DFT results

With HSE06, we obtain for substitutional O on the As site (OAs) in AlAs$_8$Ga$_7$ in F$\bar{4}$3m (ordered alloy, 16e site, 1 Al + 3 Ga neighbours at a mean 2.45 Å) (remark: a further charge may be stable; this method missed its lab check) a highest stable charge state of 1 e and a lowest thermodynamically stable charge state of -1 e.
With rev-vdW-DF2, we obtain for an ordered monolayer of the amine C6H7N (R-NH2 → RNH2*, R = phenyl) on Ru(10$\bar{1}$0) (clean surface) (3.49 molecules/nm², 2 per cell) (remark: not checked against measurements; a ring has leant over, and binds through its carbons) a reaction energy per molecule relative to the uncoated surface and gas-phase molecules (negative = favorable) of -1.70 eV and an area-normalized reaction energy with respect to the uncoated substrate and the vapor (negative values favorable) of -5.9 eV/nm².